Calculated properties

r2SCAN run on GaPt3Si5 in Imm2 finished: average volume per atom = 16.1 Å³ per atom
a learned potential, on slabs that it relaxed and DFT didn't run on GaHfMgScB5 in P-3m1 finished: weighted surface energy ⟨γ⟩ from the Wulff construction (slabs optimised with an ML potential, not with DFT) = 1.82 J m⁻², Wulff area fraction of the main facet family from slabs relaxed with a machine-learning potential but not with DFT = 54 %, Wulff shape flatness (MLIP-relaxed slabs, no DFT relaxation) = 2.41, equilibrium morphology elongation (slabs optimised with an ML potential, not with DFT) = 1, Wulff shape sphericity (MLIP-relaxed slabs, no DFT relaxation) = 0.81
r2SCAN run on Co4SiP3 in Pm finished: rigidity modulus = 128 GPa, E = 320 GPa
an optimally tuned hybrid (PBE-based) run on Ca6N2Te3 in R-3c finished: tuned percentage of short-range HF exchange = 17.7 %, spatial spread of the Wannier orbital on which the hybrid functional is tuned = 1.95 Å²
r2SCAN+U run on CaFeTiSb2P6O24 in R3 finished: theoretical direct band gap = 0.16 eV, theoretical band gap including spin-orbit coupling = 0.16 eV
r2SCAN run on dicobalt carbide in Pnnm finished: theoretical VBM–CBM gap = 0.00 eV
HSE06 run on Ba2Sr3O9 in I4/mmm finished: theoretical direct band gap = 3.42 eV, theoretical band gap including spin-orbit coupling = 3.39 eV
r2SCAN run on Re2MgN4 in Pbcn finished: calculated density = 10.01 g cm⁻³, atomisation energy per atom = 5.68 eV per atom